Calculated properties

| Formula | Case | Theory | Remark | E_seg(9→1), top layer, negative = favourable [eV] | Segregation energy from layer 9 to layer 2, negative if favorable [eV] | Energy of the atom in the third layer between the dimer rows relative to the ninth layer [eV] | Third-layer segregation energy under a dimer row, referenced to the ninth layer, negative if favourable [eV] | E_seg(9→4), inter-row site, negative = favourable [eV] | Segregation energy from the ninth to the fourth atomic layer (under a dimer row), negative if favourable [eV] |
|---|---|---|---|---|---|---|---|---|---|
| clean Si(001)-(2×1) surface, εxx = εyy = +1.5% | neutral Sb atom on Si's site, slab model with a 2.44 nm² lateral cell | r2SCAN+rVV10 | this method missed its lab check | -1.59 | -0.44 | -0.36 | -0.14 | -0.32 | -0.27 |